Computed values

Task: estimate the MVS result for Ta substituting for Ti in TiV2 (Fd-3m) (1 in 8).
Answer: density of states within about 0.4 eV of the Fermi energy 2.168 states/eV per atom

Task: estimate the r²SCAN result for Na replacing Ag in AgAuGa2Se4 (#82) (1 in every 5 substituted).
Answer: a-axis lattice constant 5.996 Å, c lattice constant 11.05 Å, mean dopant–neighbour distance over the 4 closest atoms 2.747 Å and per-atom volume change ΔV/V_0 0.645 %

Q: What does r²SCAN give for Pd5CuGa6 (#65)?
A: The computed E_gap is 0.00 eV.

Task: estimate the GGA-PBEsol result for Au replacing Mg in MgZr4Cu (#123) (1 in every 4 substituted).
Answer: energy of substitution -1.15 eV

Q: What does GGA-PBEsol give for Au2Cu (#62)?
A: The average volume per atom is 15.5 Å³/atom.

Task: estimate the GGA-PBEsol result for Mg5Ta4 (#139).
Answer: average volume per atom 19.4 Å³/atom

Q: What does MACE-MPA-0 (machine-learned potential) give for V4In2CN (#164)?
A: The bulk modulus is 139 GPa.

Task: estimate the HSE result for the (001) surface of FePTe (P21/c) (11.0 Å film).
Answer: WF 4.73 eV